Calculated properties

Within PET-MAD-S 1.6 (machine-learned potential), a neutral Sb antisite on the Ge site in a sheet of Ge$_2$Sb$_2$Se$_5$ (vs. pure elements, 36 atoms/cell) is found to have a defect formation enthalpy ΔH$_f$ of 0.13 eV.
Within GGA-PBEsol, Ti on the Ga site in Al$_3$GaN$_4$ in #221 (substitution level 1/4) is found to have a ΔE$_{sub}$ of -1.79 eV.
Within GGA-PBEsol, SnSi$_2$GeO$_8$ in #47 is found to have an electron effective mass of 0.29 m0.
A 2D form of WSSe in #164 (2 ML) was studied in LDA, where its EA equals 3.33 eV.
The (100) surface of La$_4$BiSb in #107 (9.4 Å thick) was studied in r²SCAN, where its D(E) averaged from about 0.2 eV below to about 0.2 eV above E$_F$ equals 1.286 states/eV per atom.
Within GGA-PBEsol, BaAg$_2$TiSe$_4$ in #23 is found to have an E$_{form}$ of -0.92 eV atom⁻¹.
HfZrSe$_4$ in #12 was studied in GLLB-SC (remark: doubtful), where its electron effective mass equals 0.47 m0.
Within GGA-PBEsol, a (101) slab of Ni$_2$TlS$_2$ (approximately 7 Å thick) is found to have a D(E) averaged from about 0.2 eV below to about 0.2 eV above E$_F$ of 0.928 states/eV per atom.